[HSE06+D3] Cu9Ga13S24 in P-4: enthalpy of formation = -0.7 eV atom⁻¹
[r2SCAN+rVV10] rhombohedral AuHg2SbF6 in R3: net spin moment = 0.0 μB per atom
[r2SCAN+rVV10] monoclinic AuLiAs2Te4 in C2/m: enthalpy of formation = -0.2 eV atom⁻¹
[r2SCAN] rhombohedral CdCN2 in R-3m: lattice thermal conductivity anisotropy κ_max/κ_min at 300 K (r2SCAN) = 1.6, κ_lat along the lowest-conductivity axis (T = 300 K, r²SCAN) = 5.32 W/mK, r2SCAN BTE mode-averaged phonon linewidth normalized by frequency at 300 K = 4.6 %, maximum directional lattice thermal conductivity at 300 K from the Boltzmann transport equation with r2SCAN = 8.66 W/mK, Λ at κ_cum/κ_L = 0.5 (r2SCAN phonon BTE, 300 K) = 24.8 nm, isotopically pure average lattice thermal conductivity at 300 K (r2SCAN, BTE) = 6.48 W/mK
[r2SCAN] Nb3WS8 in R3m: rms electron velocity at the Fermi level = 2.78 10⁵ m/s, mean in-plane plasma energy ħω_p from r²SCAN = 3.15 eV
[HSE06] RbTe in Pbam: computed minimum direct band gap = 1.70 eV
[r2SCAN] cubic AlSc3H in Pm-3m: density = 3.10 g/cm³, formation energy with respect to competing phases = 68 meV/atom, E_coh = 3.99 eV atom⁻¹, DOS at the Fermi level = 0.60 per eV per atom
[PBEsol] LiIr in P-6m2: enthalpy of formation = -0.2 eV atom⁻¹
[HSE06] tetragonal ZnSrSbF in P4/nmm: net spin moment = 0.0 μB per atom
[r2SCAN] orthorhombic TaO5As in Pnma: density = 5.81 g/cm³, formation energy with respect to competing phases = -49 meV/atom, E_coh = 5.79 eV atom⁻¹
[r2SCAN+rVV10] Cs2SnSiH6 in R3m: density = 3.46 g/cm³, formation energy with respect to competing phases = 111 meV/atom, E_coh = 2.55 eV atom⁻¹
[HSE06] KNaTeO3 in P-3: computed minimum direct band gap = 4.75 eV